DFT results

| Formula | Symmetry | System | Theory | Remark | Result |
|---|---|---|---|---|---|
| cleavage of the CrO–OH bond in gas-phase CrO(OH) | - | - | r2SCAN-D4//ωB97X-D3(BJ) | not checked against measurements | bond cleavage energy at 0 K 4.56 eV |
| In2O3 (amorphous) | - | In atom (bonded to 4 O; 2.77 Å from the defect) at an O vacancy (charge +2; the missing O was bonded to 3 In; nearest metals In at 2.4 Å, In at 2.6 Å, In at 2.8 Å, In at 3.8 Å and In at 3.9 Å) | DFT (r2SCAN) | such values missed their lab check, which had only other elements; a learned potential made the glass | QCC C_Q for In-115 409 MHz; quadrupolar asymmetry parameter η_Q 0.54 |
| 88° (9 2 -1)/(-4 3 -19) asymmetric grain boundary in C11b WSi2 | - | - | DFT (r2SCAN) | not checked against measurements | E_GB 2.33 J/m2 |
| strontium–niobium neutral-atom pair in isolation | - | lowest electronic state found, head-on collision, vs. center-of-mass energy | scalar-relativistic PBE0 | not checked against measurements | minimum internuclear distance at a collision energy of 1 eV 2.167 angstrom; minimum internuclear distance at a collision energy of 3 eV 1.975 angstrom; minimum internuclear distance at a collision energy of 10 eV 1.705 angstrom; minimum internuclear distance at a collision energy of 30 eV 1.453 angstrom; minimum internuclear distance at a collision energy of 100 eV 1.165 angstrom; minimum internuclear distance at a collision energy of 300 eV 0.909 angstrom |
| Ge at the coincidence interface of Mo(001) with TiN(001) | - | one solute atom per 0.79 nm², matched at 8:9 surface cells, rotated by 45°, TiN strained by -0.7% and -0.7% | RPBE | the same calculation in r2SCAN missed its lab check; an idealized interface, with no sites tried inside the TiN | ΔW_sep per solute atom (Rice-Wang), solute on the Mo fracture surface, negative for embrittlement -0.69 eV |
| alpha-quartz SiO2 | P3221 | B on Si's site next to interstitial H, charge -1, spin 1/2, about C1 symmetry, nucleus: O with 2 Si at 1.61 Å, 2.43 Å from the atom with the most spin | PBEsol on HSE06 geometries | this charge is never the stable one | a_iso(¹⁷O) -12.7 MHz; ¹⁷O anisotropic hfi parameter (A∥ − a)/2 -3.74 MHz; e²qQ/h for ¹⁷O -5.17 MHz; spin density integrated over the atom's Voronoi cell 0.022 electrons |
| reaction Ir(CH2CHCH2)3(g) + AlCl3(g) + 3 H2(g) → IrAl(s) + 9/2 C2H4(g) + 3 HCl(g) | - | - | RPBE//rev-vdW-DF2 | this method missed its lab check, putting depositions too far uphill | ΔE_el for the reaction 0.21 eV; ΔG_rxn (200 °C, each gas at 1 bar) -1.85 eV; ΔG_rxn (300 °C, each gas at 1 bar) -2.30 eV; ΔG_rxn (400 °C, each gas at 1 bar) -2.73 eV |
| organosilicate glass (SiCOH) with CH3/Si = 1 (Si22C22O33H66 model) | - | reaction Si-O + H2O → Si-OH + H-O of one molecule with one Si-O bond, single typical site: bond length 1.63 Å, Si under attack with 3 O and 1 C neighbors, departing O with 2 Si neighbors and a bond angle of 148° | r2SCAN+rVV10 | not checked against measurements; the glass is a bond-switching model | reactant complex energy with respect to the isolated molecule and the empty glass -0.30 eV |
| gas-phase dissociation InMe(dmp)⁺ → InMe⁺ + dmp | - | dmp: 3-dimethylaminopropyl | ωB97M-V//ωB97X-D3(BJ) | not checked against measurements | dissociation energy D_0 4.06 eV |
| gas-phase ion-pair formation e⁻ + BF3(NCMe) → BF3⁻ + MeCN⁺ + e⁻ | - | NCMe: acetonitrile | ωB97M-V//ωB97X-D3(BJ) | not checked against measurements | thermodynamic threshold (T = 0 K) 12.76 eV |
| amorphous Al2O3 film surface with an areal OH density of 7.2/nm² | - | reaction OH* + pyrrole → NC4H4* + H2O, 1.11 nm² slab cell, gas phase at 10 Pa | transition-state theory on rev-vdW-DF2//r2SCAN+rVV10 | this method missed its lab check on sticking probabilities; one patch of a glass that a learned potential made; other bonds change too; the slab has a lower form | decadic logarithm of the reverse reaction rate constant, k in s⁻¹, at 250 °C 12.4; log10 of the reactive uptake coefficient at 250 °C -11.0 |
| third intermediate in the aqueous cleavage of the Mo-O bond of MoO2(OH)-OMoO2OH (a cluster model of MoO3) by two HF | - | 3 further explicit waters, etchant at 1 mol/L, its parts already together, a path on which the metal first binds the new group; at this point: with the bond whole and a new group other than water on the metal | B3LYP-D4/C-PCM | - | Mo-O bond distance (bond to the leaving group) 2.410 angstrom |